Relaxed structures from a DFT study of the aqueous cleavage of the Si-N bond of Si(NH2)2F-NHSiH3 (a cluster model of silicon nitride) by HF2⁻; 2 further explicit waters

They can include metastable forms and fragments. Learned potentials proposed many of the starting structures.

An intermediate (3 F, 13 H, 3 N, 2 O and 2 Si atoms, charge -1, singlet), relaxed in B3LYP-D4 in a continuum of water:
23
pbc="F F F"
N -0.557 1.622 -0.831
Si 0.417 0.55 0.483
N -0.099 -1.032 -0.569
F -1.075 0.389 1.321
N 1.303 -0.465 1.652
Si 2.934 -0.956 1.578
F 0.744 2.041 1.249
F 1.789 0.692 -0.529
O -2.104 -0.153 -2.309
O -3.508 -0.079 -0.091
H -1.164 1.066 -1.488
H 0.092 2.17 -1.401
H -0.522 -1.728 0.048
H 0.732 -1.471 -0.972
H -0.772 -0.859 -1.346
H 3.253 -1.771 0.369
H 3.232 -1.801 2.769
H 3.93 0.158 1.582
H -3.052 -0.107 -0.993
H 0.803 -0.698 2.507
H -2.442 0.049 -3.193
H -1.165 2.294 -0.358
H -2.77 0.089 0.522
